Calculated properties

LDA predicts that the (010) surface plane of cotunnite-type calcium dihydride in Pnma (8.8 Å thin film) has an ionization potential of 4.6 eV.
PBE predicts that the (10-11) surface plane of ilmenite sodium metaniobate (13.3 Å thin film) has an ionization potential of 6.2 eV.
vdW-DF2 gives the (11-20) surface plane of MgSnSSe in R3m (3.9 Å thin film) an ionization potential of 5.2 eV.
LDA predicts that a sheet of HfPtSSe3 in Pm (1 layer) (remark: doubtful) has an ionization potential of 5.6 eV.
Measurements on GaN (P63mc) find an ionisation energy of 7.5 eV (p-type; sum of electron affinity and band gap). PBEsol predicts that the (110) surface plane of zinc-blende gallium mononitride (4.9 Å thin film) has an ionization potential of 5.6 eV.
PBE gives the (010) surface of La2YLuO6 in Cm (3.8 Å film) an ionization potential of 4.5 eV.
HSE06 gives the (001) surface plane of CsGaS2-mC16 (11.0 Å thin film) an ionization potential of 5.9 eV.
optB88-vdW gives a sheet of 1T-HfS2 in P-3m1 (1 layer) an ionization potential of 6.8 eV.
r2SCAN+rVV10 gives the (010) surface of In3GaP4 in Cm (6.1 Å film) an ionization potential of 5.5 eV.
PBE+U+D3(BJ) gives the (11-20) surface plane of Cu2InAlO4 in P-3m1 (7.8 Å thin film) an ionization potential of 4.8 eV.
PBE gives the (11-20) surface of MgCdS2 in P3m1 (6.1 Å film) an ionization potential of 6.3 eV.
HSE06+D3(BJ) predicts that the (110) surface plane of B1 lithium chloride (7.2 Å thin film) has an ionization potential of 7.8 eV.
HSE06@PBE predicts that a two-dimensional crystal of In4Se3S in C2/m (2 monolayers) has an ionization potential of 6.1 eV.
r2SCAN gives a two-dimensional crystal of SnTeSe (remark: doubtful) an ionization potential of 5.8 eV.
PBEsol predicts that the (100) surface plane of Sr2MgB2O6 in C2/m (8.0 Å thin film) has an ionization potential of 4.4 eV.
vdW-DF-cx gives the (001) surface plane of InScAl2O6 in P21/c (10.3 Å thin film) an ionization potential of 7.0 eV.